Simulation summary

Formula & System & Theory & Remark & Result \\
\hline
the aqueous equilibrium [Cu(H2O)6]²⁺ + C3H4N2 ⇌ [Cu(C3H4N2)(H2O)5]²⁺ + H2O & ligand, in any protonation state: pyrazole & r2SCAN-D4/SMD//B3LYP-D4 with no outer waters & the same calculation in ωB97M-V/SMD missed its lab check; the method's mean absolute error on like measurements is 8.8 log units & log10 of the binding constant at 25 °C 4.7 \\
gas-phase reaction HF + Si(OH)3(Si(OH)3) → SiH(OH)3 + SiF(OH)3 & second reactant: a molecular model of an oxygen vacancy, which is an Si-Si bond; surface modeled: silica & ωB97M-V//ωB97X-D3(BJ) & not checked against measurements & activation enthalpy at 298 K (from separated reactants, singlet path) 98.9 kJ/mol \\